Simulation summary

Within AM05, CoNi3O4 [Cmmm] (+3% uniaxial strain along [001]) is found to have a N(E) within ~0.2 eV of E_F of 1.468 states/eV per atom, a spin polarisation of the electronic states near the Fermi level of -53.88 % and a highest spin moment of any atom of 2.476 μ_B. Within DFT (PBE), Mg5Au [R32] is found to have a N(E) within ~0.2 eV of E_F of 0.309 states/eV per atom. Within rev-vdW-DF2, SnMoTe4 [P3m1] (at 4 GPa) is found to have a N(E) within ~0.2 eV of E_F of 0.636 states/eV per atom. hexagonal molybdenum phosphide (+1.6% uniaxial strain along [11-20], other dimensions held) was studied in DFT (PBE), where its N(E) within ~0.2 eV of E_F equals 0.425 states/eV per atom, its average Fermi velocity equals 5.809 10⁵ m/s, its E_strain equals 3.656 meV per atom and its uniaxial tensile stress (negative in compression) equals 5.140 GPa. Within PBE+rVV10L, ordered CdS0.5Se0.5 [Pmmn] (at 1.5 GPa) (remark: doubtful) is found to have a N(E) within ~0.2 eV of E_F of 0.094 states/eV per atom. ordered Sn0.5Ge0.5 [R-3m] (+2.25% uniaxial strain along [11-20]) was studied in PBE+rVV10L, where its N(E) within ~0.2 eV of E_F equals 0.066 states/eV per atom. SbBN2 [P-6m2] was studied in DFT (PBE), where its N(E) within ~0.2 eV of E_F equals 0.518 states/eV per atom and its average Fermi velocity equals 5.404 10⁵ m/s. Within DFT-LDA, WVS2Se2 [P-6m2] (remark: doubtful: the smearing may have much effect on the result) is found to have a N(E) within ~0.2 eV of E_F of 0.523 states/eV per atom and a highest spin moment of any atom of 0.000 μ_B. Within DFT (PBEsol), PbTaCSn [P3m1] is found to have a N(E) within ~0.2 eV of E_F of 0.642 states/eV per atom. Within DFT (r2SCAN), full-Heusler MnNi2Ge is found to have a N(E) within ~0.2 eV of E_F of 0.519 states/eV per atom, an average Fermi velocity of 5.128 10⁵ m/s, a spin polarisation of the electronic states near the Fermi level of -21.21 % and a highest spin moment of any atom of 3.716 μ_B. Within DFT (PBEsol), Ta3WC4 [R-3m] (-2% uniaxial strain along [0001]) is found to have a N(E) within ~0.2 eV of E_F of 0.337 states/eV per atom, an E_strain of 6.295 meV per atom and a uniaxial tensile stress (negative in compression) of -9.087 GPa. Within DFT-LDA, Ru3Ir [Imm2] (+1.6% biaxial strain in the (100) plane) is found to have a N(E) within ~0.2 eV of E_F of 0.824 states/eV per atom and an average Fermi velocity of 5.853 10⁵ m/s. FeNiTe2 [P-3m1] was studied in DFT (PBEsol), where its N(E) within ~0.2 eV of E_F equals 0.950 states/eV per atom and its average Fermi velocity equals 3.024 10⁵ m/s. L12 YIn3 was studied in DFT (PBEsol) (remark: doubtful), where its N(E) within ~0.2 eV of E_F equals 0.477 states/eV per atom and its average Fermi velocity equals 6.402 10⁵ m/s. Within optB88-vdW, TiNbC2 [P4/mmm] (+4.5% biaxial strain in the (001) plane) is found to have a N(E) within ~0.2 eV of E_F of 0.356 states/eV per atom and an average Fermi velocity of 5.993 10⁵ m/s. W3GeSi5 [Cm] (-1% biaxial strain in the (010) plane) was studied in DFT (PBE) (remark: doubtful), where its N(E) within ~0.2 eV of E_F equals 0.098 states/eV per atom. SnSi3C2Ge2 [Pm] (+0.8% biaxial strain in the (010) plane) was studied in GFN1-xTB (tight binding), where its N(E) within ~0.2 eV of E_F equals 0.044 states/eV per atom, its E_strain equals 1.609 meV per atom and its mean in-plane normal stress in the tension-positive convention equals 1.829 GPa. Fe7Pt [Im-3m] was studied in LAK, where its N(E) within ~0.2 eV of E_F equals 0.529 states/eV per atom, its spin polarisation of the electronic states near the Fermi level equals -55.59 % and its highest spin moment of any atom equals 3.048 μ_B. L1₀-ordered AuAg was studied in vdW-DF-C09 (remark: doubtful: the k-mesh, or the interpolation on it, may be too coarse), where its N(E) within ~0.2 eV of E_F equals 0.231 states/eV per atom. Within LDA+SOC, fcc gold is found to have a N(E) within ~0.2 eV of E_F of 0.293 states/eV per atom and an average Fermi velocity of 13.00 10⁵ m/s. Within DFT (PBEsol), La2NiAlO6 [P4/mmm] is found to have a N(E) within ~0.2 eV of E_F of 0.101 states/eV per atom and a spin polarisation of the electronic states near the Fermi level of 1.91 %. Pt2Cu3Al5 [P4/mmm] (+0.75% biaxial strain in the (001) plane) was studied in DFT (PBE) (remark: doubtful), where its N(E) within ~0.2 eV of E_F equals 0.318 states/eV per atom. hexagonal close-packed technetium (at 5 GPa) was studied in DFT (PBEsol), where its N(E) within ~0.2 eV of E_F equals 0.985 states/eV per atom, its average Fermi velocity equals 5.459 10⁵ m/s and its melting temperature equals 2596 K. As measured, Tc (P63/mmc) at ambient pressure has a melting point of 2200 °C. NbWS2Se2 [P-6m2] (at 0.5 GPa) was studied in DFT-LDA, where its N(E) within ~0.2 eV of E_F equals 0.479 states/eV per atom. MnFeGe [P6_3/mmc] (+1% biaxial strain in the (0001) plane) was studied in DFT-LDA, where its N(E) within ~0.2 eV of E_F equals 0.806 states/eV per atom, its spin polarisation of the electronic states near the Fermi level equals 4.62 %, its highest spin moment of any atom equals 2.036 μ_B, its E_strain equals 3.710 meV per atom and its mean in-plane normal stress in the tension-positive convention equals 5.298 GPa. Within DFT-LDA, copper gallium sulfide [R-3m] (-1.5% biaxial strain in the (0001) plane) is found to have a N(E) within ~0.2 eV of E_F of 0.369 states/eV per atom, an average Fermi velocity of 4.268 10⁵ m/s, an E_strain of 3.998 meV per atom and a mean in-plane normal stress in the tension-positive convention of -2.981 GPa. Within DFT (PBE), VNiSi [F-43m] is found to have a N(E) within ~0.2 eV of E_F of 1.300 states/eV per atom, an average Fermi velocity of 1.439 10⁵ m/s, a spin polarisation of the electronic states near the Fermi level of 80.12 % and a highest spin moment of any atom of 0.746 μ_B. SrFeCO2 [P4/mmm] (+1.5% uniaxial strain along [001]) was studied in DFT (PBEsol), where its N(E) within ~0.2 eV of E_F equals 0.373 states/eV per atom, its spin polarisation of the electronic states near the Fermi level equals -7.07 % and its highest spin moment of any atom equals 2.149 μ_B. indium monotelluride-II was studied in DFT (r2SCAN), where its N(E) within ~0.2 eV of E_F equals 0.469 states/eV per atom and its average Fermi velocity equals 9.651 10⁵ m/s. Ge2Ga2Te5 [P-3m1] was studied in SCAN, where its N(E) within ~0.2 eV of E_F equals 0.393 states/eV per atom. BaZrTe3 [P6_3/mmc] was studied in r²SCAN+SOC, where its N(E) within ~0.2 eV of E_F equals 0.315 states/eV per atom. Within rVV10, GeTi3C3Sn [P3m1] is found to have a N(E) within ~0.2 eV of E_F of 0.576 states/eV per atom.